gaseous LaCp2(vinyl); PBE0-D3(BJ); magnitude of the dipole moment: 2.44 D; E_HOMO: -6.24 eV; computed frontier orbital energy gap: 4.94 eV; zero-point energy (ZPE): 542.0 kJ/mol; standard-state entropy at 298 K: 494 J/(mol K); strongest infrared absorption peak, harmonic wavenumber: 783 1/cm
cubic Ir in Fm-3m, substitutional gold (AuIr); RPBE + defect scattering theory (remark: spin-orbit coupling would change it); residual resistivity per atomic percent in the dilute limit: 2.47 μΩ cm per at.%
bare NiAl(110), surface Al atom (bonded to 6 Ni and 2 Al, and to O of the adsorbate; 0.2 Å above the adsorbate-free surface's top heavy atom; one of 2 alike) beside intact adsorbed MoO2Cl2, coverage 1.08 per nm²; r2SCAN+rVV10; min. Al-Ni bond distance: 2.45 Å; largest bonded Al–Ni distance: 2.69 Å; shortest Al–Al bond: 2.87 Å; largest bond length d(Al–Al): 2.92 Å; interatomic distance of the Al-O bond (substrate to adsorbate): 1.85 Å
hexagonal SiC in P63mc, substitutional F on the C site at the C-core 90° Shockley partial in the basal plane, 4H polytype, Burgers vector 1/3⟨1-100⟩, line along ⟨11-20⟩, glide plane (0001), core structure: glide set, with the double-period reconstruction, one defect per 12.3 Å of line; r2SCAN; d_min(F–X) in bulk, X = any neighboring atom, charge state +1: 1.79 Å; Lowdin charge of F, bulk defect in charge state +1: -0.42 e
AlOF⁻ + F dissociation channel of isolated AlOF2⁻; ωB97M-V//ωB97X-D3(BJ) (remark: not checked against measurements); ΔE_diss(0 K): 6.79 eV
[Ti(C3H6NO2)(OH)3(H2O)] in water, distorted octahedral, singlet, ligand bound by 1 amine N and 1 carboxyl O; ligand, in any protonation state: L-alaninate; ωB97M-V/SMD//B3LYP-D4 with no outer waters; WBI(Ti–O_carboxyl): 0.48; Wiberg bond order of the Ti–N(amine) bond: 0.34; WBI_min(Ti–OH): 0.93; max. WBI(Ti–OH): 0.98; WBI for the Ti–O_water bond: 0.21
bare W(110), reaction HfCp(NMe2)3 → C11H22HfN3* + H* (by C-H scission; HfCp(NMe2)3 = (cyclopentadienyl)tris(dimethylamido)hafnium) at a full inhibitor layer of methanesulfonic acid (bound by MeSO3H → CH3SO3* + ½ H2; 6.1 per nm²), less one molecule per cell,, 1.48 nm² cell, gas at 10 Pa; transition-state theory on r2SCAN+rVV10 (remark: not checked against measurements; a lower path may exist; assumes that the H is carried off; the inhibitors move aside, over an unknown barrier; with estimated vibrations); log10 of the site-normalised net rate (s⁻¹) at 150 °C, parallel reactions not considered: -25.1; log10 of the site-normalised net rate (s⁻¹) at 250 °C, parallel reactions not considered: -21.7; log10 of the site-normalised net rate (s⁻¹) at 350 °C, parallel reactions not considered: -19.3
wurtzite GaN with Ca on 16.7% of the cation sites and Zr on 16.7% of the cation sites, stress-free, one quasi-random Ga32Ca8Zr8N48 cell; r2SCAN+rVV10; crystallographic density: 5.302 g/cm3; effective polar phonon frequency perpendicular to the c axis: 490 1/cm; effective polar phonon frequency along c: 420 1/cm